Computed values

* CdAtCl (space group #5): GGA-PBEsol excess enthalpy over a mechanical mixture of I-42d CdAt₂ and I-42d CdCl₂ 5.995 meV atom⁻¹